Computed values

Formula & Space group & System & Theory & Remark & Result \\
\hline
reactant complex (RC) of the silylation PtCl2(CO)2(g) + Si2Cl6(g) → Pt(SiCl3)Cl(CO)2(g) + SiCl4(g) & - & singlet & ωB97M-V//ωB97X-D3(BJ) & not checked against measurements & ΔH_298 with respect to the isolated reactants -20.4 kJ/mol \\
zinc-blende ZnTe & - & substitutional Bi on the Zn site (Bi$_{\mathrm{Zn}}$), in its lowest form at each charge & HSE06 hybrid DFT & not checked against measurements & (1+/0) donor level above the valence band 1.57 eV; pressure coefficient of ε(+1/0) − E$_{V}$ -26 meV/GPa; rate of change with pressure of E$_{C}$ − E$_{T}$ for the (+1/0) level 135 meV/GPa \\
HfO$_{2}$ + 6.25 at.% Er (cation basis), orthorhombic Pbca, antipolar, with 1.56% of O sites empty to balance the dopant charge & - & clamped to the polar phase's (001) plane at +2% biaxial strain, in its own lowest orientation, one quasi-random Hf30Er2O63 cell & r²SCAN+rVV10 & not checked against measurements & shortest pseudocubic lattice parameter 4.946 Å; intermediate pseudocubic lattice parameter 5.132 Å; longest edge of the pseudocubic cell 5.349 Å \\
aqueous cleavage of the Si-O bond of Si(OH)-O at a bridgehead of the cage Si(OSiH2O)3SiH (a cluster model of SiO2) by water & - & 3 further explicit waters, in pure water, an alternative to the lowest path found, associative path & ωB97M-V/SMD//B3LYP-D4 & this method missed its lab check; rough, as a constrained structure stands in for a saddle & ΔG‡(25 °C, largest rise from reactants or any earlier minimum) 94.6 kJ/mol \\
reaction Ir(C2H4)2Cp(g) + 15/7 AlH(CH3)2(g) → IrAl(s) + 8/7 AlCp(g) + 2 C2H4(g) + 25/7 CH4(g) & - & - & rev-vdW-DF2 & this method missed its lab check, putting depositions too far uphill & electronic energy of reaction -4.09 eV; Gibbs free energy change at 200 °C for gaseous reactants and products each at 1 bar -5.72 eV; Gibbs free energy change at 300 °C for gaseous reactants and products each at 1 bar -6.08 eV; Gibbs free energy change at 400 °C for gaseous reactants and products each at 1 bar -6.43 eV \\
boron nitride (BN) & P6$_{3}$/mmc & layered hexagonal structure, in shear on (0001) along [1-100], other stresses relaxed & rev-vdW-DF2 & - & true stress in shear at 9.2% strain 0.32 GPa; true stress in shear at 9.6% strain 0.31 GPa; true stress in shear at 10.5% strain 0.27 GPa \\
a-MgSiO$_{3}$ & - & reaction Mg-O + HCl → Mg-Cl + H-O of one molecule with one Mg-O bond, at one 1.88 Å bond picked for a low product, with the attacked Mg bonded to 4 O, and the leaving O to 1 Si and 2 Mg at angles of 118° and 119° to the bond & rev-vdW-DF2 on r²SCAN+rVV10 geometries & the same calculation in r2SCAN+rVV10 missed its lab check on reaction energies; a learned potential made the glass; other bonds change too; the search is unsure in glasses with a metal; the molecule splits at another bond first; the attacked bond doesn't fully break & ΔE$_{rxn}$ (vs. free molecule + empty glass, negative = favourable) -1.65 eV \\
gas-phase abstraction Sc(Me-amd)Cp2 + H → Sc(CH3NC(CH2)NCH3)Cp2 + H2 & - & Me-amd: N,N'-dimethylacetamidinate & ωB97X-D3(BJ) & - & bond length r(C–H) (reactant 1, reacting bond) 1.10 Å; MBO of the reacting C–H bond in reactant 1 0.94; Hirshfeld stockholder charge of the first reactant's scandium atom 0.42 e; C Hirshfeld charge (reaction site, first reactant) -0.10 e \\
amorphous mixed oxide of indium, gallium and zinc in the atomic proportions 10:1:1 & - & O vacancy holding one H (charge 0; as H on metal; the missing O was bonded to 4 In; nearest metals In at 1.9 Å, In at 2.0 Å, In at 2.5 Å, In at 2.9 Å and In at 4.1 Å) & HSE06 on r²SCAN geometries & not checked against measurements; a learned potential made the glass; it may ionize in a larger cell; this form is never the stable one in HSE06 & rms width of the whole ESR spectrum from In, Ga and H hyperfine coupling 267.1 mT; standard deviation σ of the entire In, Ga and H hyperfine pattern in ESR after removing the nucleus with the largest contribution 192.1 mT; spin PR (fraction of the ~180-atom supercell) 0.055 \\
Ge$_{4}$SeS$_{3}$ & P-1 & substitutional Au on the Ge site (Au$_{\mathrm{Ge}}$), an ordered alloy, on the 2i site with 2 S + 1 Se neighbours at a mean 2.48 Å, in the growth that favours it most, with chemical potentials relative to the elements of 0 eV for Au and 0 eV for Ge & r²SCAN+rVV10 with HSE06 band edges & not checked against measurements & formation energy in the +1 charge state with the Fermi level at the valence band maximum 1.25 eV; formation energy in the -1 charge state with the Fermi level at the valence band maximum 1.69 eV; formation energy in the -2 charge state with the Fermi level at the valence band maximum 2.88 eV; formation energy in the -3 charge state with the Fermi level at the valence band maximum 3.92 eV; defect formation energy at mid-gap 0.88 eV \\
gaseous GaMe3(py) & - & name: trimethyl(pyridine)gallium & PBE0-D3(BJ)//ωB97X-D3(BJ) & not checked against measurements & VIE 8.25 eV; adiabatic IP 7.29 eV; electron affinity (vertical) 0.19 eV; adiabatic electron affinity (AEA) 0.63 eV; vertical detachment energy of the anion 0.87 eV \\
gas-phase silylation Pt(MeCp)(CH3)3 + SiH4 → Pt(MeCp)(SiH3)(CH3)2 + CH4 & - & - & ωB97X-D3(BJ) & - & reaction entropy ΔS$_{r}$ (298 K, 1 bar) -6.8 J/(mol K) \\